DFT results

compound & space group & system & method & remark & defect formation energy [eV] \\
\hline
NiO & R-3m & neutral F interstitial, 28-atom cell, Ni-rich & DFT-PBEsol & - & 1.50 \\
Al1 Cu1 Nb2 & Pmmm & neutral H interstitial, 32-atom cell, μ$_{i}$ = μ$_{i}$(pure element) & MS2 & doubtful: it includes the strain energy of another functional's geometry & -0.41 \\
rock-salt tin telluride & Fm-3m & neutral Li interstitial, Sn-rich case, periodic cell with 32 atoms & MACE-MPA-0 (machine-learned potential) & - & -0.70 \\
Al1 Ga3 O8 Zn2 & R-3m & neutral Al-on-Ga antisite defect, 28-atom cell, μ$_{i}$ = μ$_{i}$(pure element) & MACE-MPA-0 (machine-learned potential) & - & -2.88 \\
Heusler LiPd$_{2}$Ga & - & neutral Pd-on-Li antisite defect, 32-atom cell, μ$_{i}$ = μ$_{i}$(pure element) & PET-OMat-S (machine-learned potential) & - & 0.89 \\
ZnTe & F-43m & neutral Zn interstitial, 32-atom cell, Te-rich & DFT-PBE & - & 2.92 \\
Ge11 Si3 & P1 & neutral Ge self-interstitial, Si-rich case, periodic cell with 42 atoms & DFT-PBEsol & - & 3.46 \\
HfTiSe2Te2 & P3m1 & neutral Hf-on-Ti antisite, 24-atom cell, from the pure elements & PET-OMat-S (machine-learned potential) & doubtful: it includes the strain energy of another functional's geometry & -0.46 \\
K6 O7 Si2 & P2$_{1}$/c & neutral H interstitial, 30-atom cell, μ$_{i}$ = μ$_{i}$(pure element) & DFT-PBE & - & 2.05 \\
Mn1 O2 Zn1 & P1 & neutral Zn monovacancy (site 1 of 2), 32-atom cell, μ$_{i}$ = μ$_{i}$(pure element) & revPBE & doubtful: it includes the strain energy of another functional's geometry & 2.52 \\
InGa2AlSb4 & Pmm2 & neutral Sb vacancy (next to 2 Ga and 2 In), under -1.6% of biaxial strain in the (001) plane ({001} on the underlying tetragonal axes), 32-atom cell, from the pure elements & DFT-PBE & doubtful: it includes the strain energy of another functional's geometry & 1.72 \\
spinel cobalt chromite & - & neutral Cr monovacancy, 28-atom cell, μ$_{i}$ = μ$_{i}$(pure element) & DFT-r2SCAN & - & 5.37 \\
CuAu-type copper indium diselenide & - & neutral Cu self-interstitial, 32-atom cell, μ$_{i}$ = μ$_{i}$(pure element) & WC & doubtful: it includes the strain energy of another functional's geometry & 1.81 \\
AlBNAs & Cm & neutral Al-on-As antisite, under -1.5% of biaxial strain in the (10-10) plane (on the ordered crystal's own axes), 36-atom cell, from the pure elements & DFT-PBEsol & - & 2.47 \\
SrSi2 & P4132 & neutral B interstitial, 24-atom cell, Sr-rich & DFT-PBEsol & - & 2.14 \\
PbMgSeTe & R3m & neutral Te vacancy, 28-atom cell, from the pure elements & PET-OMAD-S (machine-learned potential) & - & 1.78 \\
GeSi6 & Cm & neutral Si-on-Ge antisite (site 2 of 2), 42-atom cell, Si-rich & DFT-r2SCAN & - & 0.00 \\
Cl2 Sb2 W1 Zr1 & P-6m2 & neutral W-on-Sb antisite defect, 24-atom cell, μ$_{i}$ = μ$_{i}$(pure element) & rev-vdW-DF2 & - & 1.42 \\
Y2ScAlO6 & P-6m2 & neutral H interstitial, 30-atom cell, from the pure elements & DFT-PBEsol & - & 2.13 \\
ScCu3In2O6 & C2/m & neutral In interstitial, 36-atom cell, from the pure elements & PET-OMat-S (machine-learned potential) & - & 2.29 \\
S5 Sc4 Se1 & - & neutral S monovacancy (site 3 of 5) in a sheet, 30-atom cell, μ$_{i}$ = μ$_{i}$(pure element) & optB88-vdW & doubtful: it includes the strain energy of another functional's geometry & 2.94 \\
F1 H2 La1 & P6/mmm & neutral F monovacancy, 32-atom cell, μ$_{i}$ = μ$_{i}$(pure element) & DFT-r2SCAN & - & 6.66 \\
HfZrS4 & P-3m1 & neutral S interstitial, 36-atom cell, from the pure elements & PBE+D3(BJ) & - & 1.17 \\
Ge1 Se1 Sn2 Te2 & P3m1 & neutral O interstitial, 24-atom cell, μ$_{i}$ = μ$_{i}$(pure element) & DFT-PBEsol & - & -0.91 \\